DFT results

compound, symmetry, case, theory, remark, result
tetragonal Cs2CuBrCl6, "I4/mmm, #139", -, GGA-PBEsol, without LO-TO splitting, highest phonon wavenumber at q = 0 (without LO–TO splitting) 369 cm⁻¹
K2NaNbSe4, I-42m, "(100) surface, 4.0 Å film", TASK, -, IP 5.9 eV